* MgLaSi2 [I41/amd], neutral Mg-on-Si antisite (3-fold site), 32-atom cell: DFT-PBEsol density of electronic states g(E) within roughly 0.4 eV on either side of the Fermi level 0.272 states/eV per atom